Calculated properties

Within vdW-DF2, Rb2LiIrI5Br [Cm] is found to have an E_mix (ref. Rb2LiIrBr6 and Rb2LiIrI6, both P-3m1) of -3.036 meV atom⁻¹.